Calculated properties

Compound	System	Theory	Remark	Result
NiSi(010) without adsorbates, in the Pnma convention that takes b as the shortest axis	reaction aniline → NHPh* + H* (by N-H scission), surface cell area 1.13 nm²	r2SCAN+rVV10	the slab has a lower form	Bader charge of the reacting Ni atom at the transition state -0.39 e; Bader charge of the reacting N atom at the transition state -1.17 e; Bader charge of the reacting H atom at the transition state 0.02 e
gaseous GeBr2	name: dibromogermylene	binary-encounter-Bethe (BEB) theory on Hartree-Fock orbitals with an ωB97M-V threshold	not checked against measurements	Maxwellian electron-impact ionization rate coefficient at T_e = 2 eV 4e-16 m³/s; Maxwellian electron-impact ionization rate coefficient at T_e = 3 eV 3.3e-15 m³/s; Maxwellian electron-impact ionization rate coefficient at T_e = 5 eV 2e-14 m³/s; Maxwellian electron-impact ionization rate coefficient at T_e = 10 eV 9.6e-14 m³/s
amorphous InGaZnO4 with a surface OH density of 6.9 nm⁻²	Cl atom (bonded to Zr; accepting an H bond from O; Cl-Zr 2.59 Å; one of 3 alike) of intact adsorbed ZrCl4, adsorbed at an areal density of 0.86/nm²	HSE06 ΔSCF on r2SCAN+rVV10 geometries	not checked against measurements; one small patch, and a learned potential made the glass; the surface is metastable, as it has a lower form; a bond of the surface opens	Cl 2p3/2 XPS chemical shift referenced to the Cl atom bonded to Zr in the free ZrCl4 molecule -3.35 eV
H-covered Si(110) with one adatom bound to each topmost Si	etch step (*Si)(*SiH)2Si(OH) + H2O(g) + H2O(g) → (*SiH)2Si(OH)2 + *SiH + H2O(g) (H2O breaking the Si-Si back bond, with a second H2O as the proton's relay), cell area 1.25 nm²	r2SCAN+rVV10	-	outward dipole difference per cell, μ_final − μ_initial, between the surfaces after and before the step, with any gaseous product desorbed 0.09 e Å